First-principles data

Crystal & Case & Method & Remark & Result \\
\hline
isolated system of one neutral boron atom and one neutral oxygen atom & head-on approach along the lowest potential curve found, at the stated c.m. energy & scalar-relativistic r2SCAN & not checked against measurements & classical turning point at 1000 eV 0.1994 Å; classical turning point at 3000 eV 0.1053 Å \\
isolated system of one neutral nickel atom and one neutral bismuth atom & head-on approach along the lowest potential curve found, at the stated c.m. energy & scalar-relativistic r2SCAN & not checked against measurements & classical turning point at 1000 eV 0.671 Å; classical turning point at 3000 eV 0.4931 Å \\
isolated system of one neutral carbon atom and one neutral zirconium atom & head-on approach along the lowest potential curve found, at the stated c.m. energy & scalar-relativistic CCSD(T) & not checked against measurements; less sure, as one determinant describes the pair poorly & classical turning point at 100 eV 0.814 Å \\
isolated system of one neutral zirconium atom and one neutral mercury atom & head-on approach along the lowest potential curve found, at the stated c.m. energy & scalar-relativistic ωB97M-V & not checked against measurements & classical turning point at 1 eV 2.378 Å; classical turning point at 3 eV 2.136 Å; classical turning point at 10 eV 1.830 Å; classical turning point at 30 eV 1.535 Å; classical turning point at 100 eV 1.228 Å; classical turning point at 300 eV 0.976 Å \\
an isolated pair of neutral Pd and W atoms & lowest electronic state found, head-on collision, by centre-of-mass energy & scalar-relativistic MP2 & not checked against measurements; lacks spin-orbit coupling, which matters here & classical turning point at 1 eV 1.816 Å; classical turning point at 3 eV 1.732 Å; classical turning point at 10 eV 1.594 Å; classical turning point at 30 eV 1.406 Å; classical turning point at 100 eV 1.171 Å \\
an isolated pair of neutral Be and Ti atoms & lowest electronic state found, head-on collision, by centre-of-mass energy & scalar-relativistic MP2 & not checked against measurements & classical turning point at 1 eV 1.804 Å; classical turning point at 3 eV 1.485 Å; classical turning point at 10 eV 1.148 Å; classical turning point at 30 eV 0.915 Å; classical turning point at 100 eV 0.678 Å; classical turning point at 300 eV 0.4596 Å \\
isolated system of one neutral aluminum atom and one neutral rubidium atom & head-on approach along the lowest potential curve found, at the stated c.m. energy & scalar-relativistic r2SCAN & not checked against measurements & classical turning point at 1000 eV 0.501 Å; classical turning point at 3000 eV 0.3267 Å \\
isolated system of one neutral carbon atom and one neutral rhodium atom & head-on approach along the lowest potential curve found, at the stated c.m. energy & scalar-relativistic ωB97M-V & not checked against measurements & classical turning point at 1000 eV 0.4053 Å; classical turning point at 3000 eV 0.2617 Å \\
isolated system of one neutral phosphorus atom and one neutral lead atom & head-on approach along the lowest potential curve found, at the stated c.m. energy & scalar-relativistic PBE0 & not checked against measurements; lacks spin-orbit coupling, which matters here & classical turning point at 1 eV 1.849 Å; classical turning point at 3 eV 1.764 Å; classical turning point at 10 eV 1.595 Å; classical turning point at 30 eV 1.371 Å; classical turning point at 100 eV 1.087 Å \\
isolated system of one neutral aluminum atom and one neutral tin atom & head-on approach along the lowest potential curve found, at the stated c.m. energy & scalar-relativistic CCSD(T) & not checked against measurements; the basis may hold a barely bound electron too tightly & classical turning point at 3000 eV 0.3626 Å \\
isolated system of one neutral lithium atom and one neutral yttrium atom & head-on approach along the lowest potential curve found, at the stated c.m. energy & scalar-relativistic ωB97M-V & not checked against measurements & classical turning point at 1000 eV 0.3069 Å; classical turning point at 3000 eV 0.1764 Å \\
isolated system of one neutral technetium atom and one neutral platinum atom & head-on approach along the lowest potential curve found, at the stated c.m. energy & scalar-relativistic ωB97M-V & not checked against measurements & classical turning point at 300 eV 0.961 Å; classical turning point at 1000 eV 0.731 Å; classical turning point at 3000 eV 0.536 Å \\
isolated system of one neutral germanium atom and one neutral zirconium atom & head-on approach along the lowest potential curve found, at the stated c.m. energy & scalar-relativistic MP2 & not checked against measurements; less sure, as one determinant describes the pair poorly & classical turning point at 30 eV 1.371 Å \\
isolated system of one neutral copper atom and one neutral tantalum atom & head-on approach along the lowest potential curve found, at the stated c.m. energy & scalar-relativistic CCSD(T) & not checked against measurements; lacks spin-orbit coupling, which matters here; less sure, as one determinant describes the pair poorly & classical turning point at 30 eV 1.317 Å; classical turning point at 100 eV 1.071 Å \\
isolated system of one neutral beryllium atom and one neutral osmium atom & head-on approach along the lowest potential curve found, at the stated c.m. energy & scalar-relativistic r2SCAN & not checked against measurements & classical turning point at 300 eV 0.581 Å; classical turning point at 1000 eV 0.3892 Å; classical turning point at 3000 eV 0.2493 Å \\
neutral Cr atom interacting with a second neutral Cr atom in vacuum & head-on approach along the lowest potential curve found, at the stated c.m. energy & scalar-relativistic LDA & not checked against measurements & classical turning point at 1000 eV 0.506 Å; classical turning point at 3000 eV 0.3411 Å \\
neutral Al atom interacting with a second neutral Al atom in vacuum & head-on approach along the lowest potential curve found, at the stated c.m. energy & scalar-relativistic Hartree-Fock & not checked against measurements & classical turning point at 1000 eV 0.3674 Å; classical turning point at 3000 eV 0.2259 Å \\
isolated system of one neutral carbon atom and one neutral tantalum atom & head-on approach along the lowest potential curve found, at the stated c.m. energy & scalar-relativistic Hartree-Fock & not checked against measurements; lacks spin-orbit coupling, which matters here & classical turning point at 1 eV 1.433 Å; classical turning point at 3 eV 1.376 Å; classical turning point at 10 eV 1.236 Å; classical turning point at 30 eV 1.061 Å; classical turning point at 100 eV 0.840 Å \\
isolated system of one neutral neon atom and one neutral nickel atom & head-on approach along the lowest potential curve found, at the stated c.m. energy & scalar-relativistic CCSD(T) & not checked against measurements; less sure, as one determinant describes the pair poorly & classical turning point at 1 eV 1.841 Å \\
isolated system of one neutral copper atom and one neutral palladium atom & head-on approach along the lowest potential curve found, at the stated c.m. energy & scalar-relativistic MP2 & not checked against measurements; less sure, as one determinant describes the pair poorly & classical turning point at 1 eV 1.873 Å; classical turning point at 3 eV 1.792 Å; classical turning point at 30 eV 1.320 Å \\
isolated system of one neutral niobium atom and one neutral osmium atom & head-on approach along the lowest potential curve found, at the stated c.m. energy & scalar-relativistic r2SCAN & not checked against measurements & classical turning point at 300 eV 0.943 Å; classical turning point at 1000 eV 0.714 Å; classical turning point at 3000 eV 0.525 Å \\
an isolated pair of neutral Be and K atoms & lowest electronic state found, head-on collision, by centre-of-mass energy & scalar-relativistic ωB97M-V & not checked against measurements & classical turning point at 1000 eV 0.2762 Å; classical turning point at 3000 eV 0.1518 Å \\
isolated system of one neutral silicon atom and one neutral gold atom & head-on approach along the lowest potential curve found, at the stated c.m. energy & scalar-relativistic CCSD(T) & not checked against measurements & classical turning point at 1000 eV 0.578 Å \\
isolated system of one neutral oxygen atom and one neutral fluorine atom & head-on approach along the lowest potential curve found, at the stated c.m. energy & scalar-relativistic LDA & not checked against measurements & classical turning point at 1 eV 1.000 Å; classical turning point at 3 eV 0.961 Å; classical turning point at 10 eV 0.876 Å; classical turning point at 100 eV 0.588 Å; classical turning point at 300 eV 0.4301 Å; classical turning point at 1000 eV 0.2646 Å \\